Ti8C5 in R-3m, P substituting for C (site 3 of 3), 20% P by PBE => lattice constant a 6.224 Å, lattice constant c 15.92 Å, mean distance from the doped site to its 6 nearest neighbours 2.369 Å, change in volume per atom 10.21 %